InPbSb₂ (R3̄m)
functional: LAK
enthalpy of formation: 0.02 eV per atom